r2SCAN+rVV10 gives a surface Ir atom (bonded to 9 Ir, and to N of the adsorbate; 0.2 Å above the adsorbate-free surface's top heavy atom; one of 2 alike) beside intact adsorbed Ta(NMe2)5 on bare Ir(111) surface (areal coverage of 0.98 per square nanometer) (remark: partly dissociated, with a bond stretched by over 18%) a smallest bonded Ir–Ir distance of 2.71 Å, a d_max(Ir–Ir) of 2.83 Å and an Ir–N bond length to the adsorbate of 2.18 Å.